Simulation summary

With LAK + a wind-force scattering model, we obtain for the hop of a host Al atom into an adjacent Al vacancy in Zr-Al compound Zr₄Al₃ (P6/mmm) (hop length 2.72 Å, hop vector (0.5, 0.5, 0) in units of the lattice vectors a, b, c) (remark: the same calculation in r2SCAN missed its lab check; its sign is often wrong in transition metals) an electron-wind coefficient K = Z*_wind ρ for current along the jump (negative for a push along the electron flow) of 32 μΩ-cm. With harmonic transition-state theory on optB88-vdW//rev-vdW-DF2, we obtain for the surface reaction CHCC(O)CCHCHC_ads → CCHCHCC(C)O_ads + CH_ads over Ir(111) (remark: the same calculation in rev-vdW-DF2 missed its lab check on barriers) a log10 of the rate constant of the forward reaction in s⁻¹ at 200 °C of -0.4, a log10 of the rate constant of the forward reaction in s⁻¹ at 300 °C of 2.0, a log10 of the rate constant of the forward reaction in s⁻¹ at 400 °C of 3.7 and a log10 of the site-normalized backward rate constant in s⁻¹ at unit coverages, 300 °C of -0.5. With ωB97M-V without VV10//ωB97X-D3(BJ), we obtain for gaseous HfH(vinyl)3 (name: hydridotrivinylhafnium) a net dipole moment of 0.02 D. With r2SCAN+rVV10 on rev-vdW-DF2 geometries, we obtain for an ordered monolayer of the amine C6H7N (R-NH2 → RNH2*, R = phenyl) on bare α-Al2O3(0001) (5.11 molecules per nm², 2 per cell) (remark: this kind of calculation missed its lab check; such changes were mostly too negative) a work function change upon coating (vacuum level shift, no band bending) of -3.21 eV. With r2SCAN-D4//ωB97X-D3(BJ), we obtain for the gas-phase dissociative electron attachment e⁻ + Ge(OH)(Me-amd) → Ge(Me-amd) + OH⁻ (Me-amd: N,N'-dimethylacetamidinato) (remark: not checked against measurements) a thermochemical threshold Eth(0 K) of 2.38 eV. With r²SCAN, we obtain for an In atom (bonded to 6 O; 3.54 Å from the defect) at an O vacancy (charge +2; the missing O was bonded to 1 In and 2 Ga; nearest metals Ga at 2.1 Å, In at 2.4 Å, Ga at 2.5 Å, Ga at 3.2 Å and Ga at 3.4 Å) in a-In–Ga–Zn–O with cation ratio In:Ga:Zn = 1:2:1 (remark: such values missed their lab check, which had only other elements; a learned potential made the glass) a ¹¹⁵In quadrupolar coupling constant C_Q of 324 MHz and an electric field gradient asymmetry parameter of 0.79. With HSE06 ΔSCF on r2SCAN+rVV10 geometries, we obtain for a C atom (in C5H8O2; bonded to 2 C and O) of reacted acetylacetone (enol) (inserted into a surface Si-Si bond) on Si(100)-(2×1), with one OH and one H on each dimer, and every OH on the same side of the row (coverage 0.85 per nm²) (remark: other products may be lower) a binding energy Eb of the carbon 1s level with respect to the vacuum level of the surface without adsorbates (calibrated to one measured line) of 290.72 eV. Calculations on a Si atom (in C7H9O2Si; bonded to 2 O and C, and to O of the surface) of the adsorbed product of the step O-SiPh(OMe)2* + H2O → O-SiPh(OH)(OMe)* + MeOH (earlier: SiPh(OMe)3 binds at O-H and loses OMe as MeOH) on amorphous SiO₂ with 4.1 OH groups/nm² (surface coverage 0.69 nm⁻²) with PBEsol ΔSCF on r2SCAN+rVV10 geometries (remark: not checked against measurements; one small patch, and a learned potential made the glass; the surface is metastable, as it has a lower form; the product may have lower forms) yield a core-level Si 2p3/2 binding-energy shift (relative to Si bonded to 3 O and C in gaseous SiPh(OMe)3) of 0.82 eV. Calculations on the reaction Ru(EtCp)2 → C14H17Ru* + H* (by C-H scission; Ru(EtCp)2 = bis(ethylcyclopentadienyl)ruthenium) at a full inhibitor layer of thiophene (bound by thiophene → C4H4S*; 2.5 per nm²) on bare Ru(0001) slab (1.57 nm² periodic slab model) with r2SCAN+rVV10 (remark: not checked against measurements) yield a transition-state energy relative to the separated reactants of 0.00 eV, an activation energy from the adsorbed state of 1.03 eV, a change in transition-state energy due to the inhibitor (inhibited − uninhibited, most favorable site on each) of 2.29 eV and an energy change of reaction from isolated reactants to adsorbed products of -0.11 eV. Calculations on the reaction Mo((CH3)3CN)2(N(CH3)2)2* → Mo((CH3)3CN)2(N(CH3)2)* + N(CH3)2* on Mo(110) precovered with 4.6 H per nm² (periodic surface cell of 1.75 square nanometres) with r2SCAN+rVV10//rev-vdW-DF2 (remark: the same calculation in rev-vdW-DF2 missed its lab check on clean surfaces' barriers) yield an ETS − EIS, with the adsorbed reactant as initial state of 0.72 eV, an Ea,app (from the gas-phase reactant) of -4.52 eV and a coverage-induced shift of the transition-state energy from its clean-surface value, both relative to the gas phase of 0.02 eV. With LAK on r2SCAN geometries, we obtain for an H atom (neighbours Ga at 1.57 Å (which has 3 O); nearest O at 2.66 and 2.73 Å) at an O vacancy holding one H (charge 0; as H on metal; the missing O was bonded to 1 In and 2 Ga; nearest metals Ga at 1.9 Å, In at 2.1 Å, Ga at 2.1 Å, Ga at 3.1 Å and Ga at 3.6 Å) in amorphous oxide of In and Ga in the atomic ratio 1:5 (remark: a learned potential made the glass; this form is never the stable one in HSE06) a s-projected atomic spin population (PAW sphere) of 0.016 electrons. Calculations on the V_Hf-Hᵢ complex in ferroelectric orthorhombic hafnium(IV) oxide (lowest-energy configuration for each charge state) with DD-r2SCAN (remark: not checked against measurements) yield an Ω_rel for q = -3 with EF at the valence-band maximum of 7.3 Å^3, a relaxation volume at charge -3, Fermi level at the bottom of the conduction band of 1.8 Å^3, a linear strain dependence of the formation energy under in-plane biaxial tension on (001), defect charge -3, Fermi level pinned at the valence band edge of -89 meV/% and a strain derivative of the defect formation energy under uniaxial tension along [100], charge state -3, Fermi level at the VBM of 13 meV/%. Calculations on electron-impact cracking of TiF₂(OH)₂ gas to TiF₂(OH)⁺ + OH + 2e⁻ with CCSD(T)//ωB97X-D3(BJ) (remark: not checked against measurements) yield a thermochemical threshold Eth(0 K) of 13.26 eV. Calculations on the reaction SiH₄* + F* → SiH₃* + HF* on Si-terminated C54-TiSi₂(111) with rev-vdW-DF2 (remark: this method missed its lab check; a pose with a barely broken bond is lower; the barrier may be far too high, as the path may not begin at the reactant's lowest pose) yield an Ea relative to separately adsorbed reactants of 1.38 eV. Calculations on gaseous Ru(Me-amd)2⁻ (doublet, anion of: bis(N,N'-dimethylacetamidinato)ruthenium) with ωB97X-D3(BJ) (remark: more diffuse functions might bind the anion more) yield a distance from the ruthenium centre to a ligand nitrogen atom of 2.105 angstrom, a N-Ru-N bond angle (min.) of 62 deg and a widest N–Ru–N angle of 180 deg. With r2SCAN-D4//ωB97X-D3(BJ), we obtain for the gas-phase dissociative electron attachment e⁻ + CF3OCHF2 → CF3OCHF + F⁻ (parent molecule: difluoromethyl trifluoromethyl ether) (remark: not checked against measurements) a thermochemical threshold Eth(0 K) of 1.83 eV. Calculations on the Al_Si-B_Si complex in β-carborundum (3C polytype, charge 0, Cs symmetry, local vibrational mode: the only one, mostly of atoms other than the defect's B, in a phonon gap) with r²SCAN (remark: its lab check passed, but had no case like this) yield a ¹¹B→¹⁰B isotope shift of the harmonic frequency for the defect's B atom of 2.5 cm^-1. Calculations on Ir on Si's site in beta-Si3N4 (P63/m) (net spin 1 μB at charge -2 and 0 μB at charge -3, in a metastable form at charge -2) with HISS (remark: the spin is unsure) yield a generalized coordinate change ΔQ, charge states -2/-3 of 4.81 amu^½ Å and a maximum atomic displacement between charge states -2 and -3 of 0.74 angstrom. With HSE06 on r2SCAN geometries, we obtain for an In atom (bonded to 6 O; 3.04 Å from the defect) at interstitial H (charge -1; as H on metal; nearest metals In at 1.8 Å, In at 2.6 Å, In at 2.7 Å, In at 3.0 Å and In at 3.1 Å) in amorphous In-Zn oxide (In:Zn = 5:1) (remark: such values missed their lab check, which had only other elements; a learned potential made the glass; usually not the lowest form at this charge) a ¹¹⁵In quadrupolar coupling constant C_Q of -194 MHz. Calculations on the gas-phase dissociative ionization e⁻ + ZnMe(hfac) → Zn(hfac)⁺ + CH3 + 2 e⁻ (hfac: hexafluoroacetylacetonato) with r2SCAN-D4//ωB97X-D3(BJ) (remark: not checked against measurements) yield a thermochemical threshold Eth(0 K) of 10.94 eV. Calculations on an O atom (of a hydroxyl; neighbours In at 2.23 Å (which has 6 O), Zn at 2.29 Å (4 O), In at 2.34 Å (6 O); H at 0.981 Å; 0.98 Å from the defect) at interstitial H (charge -1; as a hydroxyl; nearest metals In at 2.6 Å, In at 2.7 Å, In at 2.7 Å, Zn at 2.8 Å and Ga at 2.9 Å) in a-In–Ga–Zn–O with cation ratio In:Ga:Zn = 5:1:6 with r²SCAN (remark: such values missed their lab check; a learned potential made the glass; metals trap two of the electrons, and in HSE06 such forms are almost never as stable as charge +1; includes a lasting rearrangement of the glass) yield a C_Q (e²qQ/h) of ¹⁷O of -4.67 MHz and an electric field gradient asymmetry parameter of 0.35. Calculations on an In atom (neighbours O at 2.08, 2.08, 2.15, 2.18 and 2.23 Å; nearest metal Zn at 3.10 Å; 4.15 Å from the defect) at an O vacancy (charge +1; the missing O was bonded to 2 In and 2 Zn; nearest metals In at 1.7 Å, Zn at 2.2 Å, Zn at 2.5 Å, In at 2.6 Å and Zn at 2.9 Å) in amorphous In-Zn oxide (In:Zn = 1:2) with r²SCAN (remark: a learned potential made the glass; it may ionize in a larger cell; this form is never the stable one in HSE06) yield a s-projected atomic spin population (PAW sphere) of 0.002 electrons, a np↑ − np↓ within the atomic PAW sphere of 0.001 electrons and a d-orbital spin population in the atom's PAW sphere of 0.001 electrons. Calculations on the V_O-V_Si complex in hafnon (hafnium(IV) silicate) (charge -1, spin 1/2, about C1 symmetry, nucleus: Hf with 8 O at 1.99 to 2.41 Å, 2.13 Å from the atom with the most spin) with DD-PBE0 on HSE06 geometries (remark: this charge is never the stable one) yield an atomic spin population (Voronoi partitioning) of -0.006 electrons. With LAK, we obtain for the Sr-Sn compound Sr₃Sn₅ (Cmcm) (r2SCAN cell and atomic positions, with c > a > b) a G/A (ballistic) across (001) of 0.261 ×10¹⁵ S/m², a G/A (ballistic) across (100) of 0.176 ×10¹⁵ S/m², a G/A (ballistic) across (010) of 0.239 ×10¹⁵ S/m², a G/A (ballistic) across (110) of 0.236 ×10¹⁵ S/m², a G/A (ballistic) across (101) of 0.216 ×10¹⁵ S/m² and a G/A (ballistic) across (011) of 0.253 ×10¹⁵ S/m².